Al2SbBi (space group I-42d, tetragonal) by DFT (PBEsol) -> formation energy per atom -0.01 eV/atom
La3In2Ga(10-10) surface (space group P-3m1, trigonal), 4.7 Å film by TM -> work function 3.04 eV
TlCr5Se8 (space group C2/m, monoclinic), point defect Se_Cr× (site 1 of 3), 28-atom cell by DFT (r2SCAN) -> mean outward NN displacement Δr around the defect 0.089 Å, maximum host-atom displacement 0.470 Å
Mn6Cu5AuGa6 (space group P-62m, hexagonal), middle pair by PBEsol+DMFT -> largest persistent d-electron local moment in the paramagnet 3.189 μB, largest instantaneous d-shell magnetic moment 3.412 μB
AlNbO4 (aluminum niobate) (space group P2/c, monoclinic), (001) surface plane, 9.7 Å film by DFT (r2SCAN) -> IP 7.05 eV
InAl4N2P3(11-20) surface (space group R3m, rhombohedral), 5.5 Å film by SG4 -> electron affinity χ 4.45 eV
TaNb2W4Mo (space group Pmmm, orthorhombic), point defect Zr_Nb, 1 in 8 by DFT (r2SCAN) -> energy of substitution 0.75 eV
In6GaBi (space group P4/mmm, tetragonal), point defect Cd_In (next to 4 Ga and 8 In), 1 in 24 by PET-MAD-S 1.6 (machine-learned potential) -> energy of substitution 0.01 eV
Ti2Cr2GaS8 (space group Imm2, orthorhombic), point defect Ga_Cr×, 26-atom cell by hybrid DFT (HSE06) -> electronic DOS in a window of about ±0.4 eV centered on the Fermi energy 0.017 states/eV per atom, cell spin magnetic moment 11 μB, largest on-site spin moment 2.913 μB
TiTaSb(100) surface (space group I4/mmm, tetragonal), 6.0 Å film by r²SCAN+SOC -> work function 4.24 eV
MnFe2Co3(110) surface (space group P4/mmm, tetragonal), 8.0 Å film by DFT (r2SCAN) -> surface formation energy 2.71 J m⁻²
RhPtCu2(11-20) surface (space group R3m, rhombohedral), 4.0 Å film by DFT (r2SCAN) -> surface formation energy 2.09 J m⁻²